First-principles data

compound & symmetry & case & method & remark & result \\
\hline
PbGeAs₂ & R3m, no. 160 & - & PBE & doubtful: it includes the strain energy of another functional's geometry & formation energy from the elements 0.09 eV atom⁻¹ \\
WZr₂SiO₈ & R3m, no. 160 & +0.75% uniaxial strain along [0001] & r²SCAN & - & theoretical Eg 0.00 eV \\
ordered Sn₁.₅Ge₀.₅SiN₄ & Pm, no. 6 & +3% biaxial strain in the (001) plane & PBEsol & doubtful & hole eff. mass (directional harmonic avg.) 1.462 m₀ \\
ScBN₂ & P3m1, no. 156 & - & PBEsol & - & lowest q = 0 optical phonon frequency ν_opt (minus sign if imaginary) 162.6 cm⁻¹; direction-averaged optical dielectric constant 7.803 \\
CsYNi4As4 & C2/m & - & MACE-MPA-0 (machine-learned potential) & - & cell volume per atom 21.1 Å^3/atom \\
PtNi3Ge2Si2 & Pm & +1% uniaxial strain along [010] & PBEsol & - & density of electronic states g(E) within roughly 0.4 eV on either side of the Fermi level 0.300 states/eV per atom; strain energy per atom 0.559 meV per atom; σ (uniaxial, tension positive) 1.064 GPa \\
trigonal NbLiO₃ & - & -1.5% biaxial strain in the (10-10) plane & PBEsol & - & strain energy per atom 4.084 meV per atom; mean in-plane stress (negative in compression) -3.859 GPa \\
ordered In₀.₅Ga₀.₅N & Pmc2₁, no. 26 & - & PET-MAD-S 1.6+D3(BJ) (machine-learned potential) & - & cell volume per atom 13.2 Å^3/atom \\